Crystal & Case & Functional & Remark & Energy change on moving Dy from the film's middle to the site, negative if favorable [eV per Dy] \\
\hline
unsupported 6-cation-layer (001) slab cleaved from ferroelectric o-Hf₀.₅Zr₀.₅O₂ (Pca21) & c-axis polar, Hf and Zr planes alternating, (1×2) cell, 2 OH⁻ adsorbed at the positive polar face and 2 H⁺ at the negative polar face, 2 Dy substituted for Hf and 1 O vacancy in each 53 Å² cell, dopants in the first cation layer of the negative polar face & PBEsol on r2SCAN+rVV10 geometries & the same calculation in r2SCAN+rVV10 missed its lab check; includes a lasting rearrangement of the host; includes the doped film's leaving its phase with the dopants in the middle; includes a move of the O vacancy to the surface with the dopants in the middle & 0.009 \\
a free-standing (100) film of 6 cation layers cut from polar orthorhombic (Pca21) HfO2 & polar axis c, 1×2 cell, bare, doped with 2 Dy for Hf and 1 O vacancy per 51 Å² cell, dopants in the second cation layer & r2SCAN+rVV10 & this method missed its lab check; the doped film is only metastable with the dopants in the middle; includes a rearrangement of a face with the dopants in the middle & -0.235 \\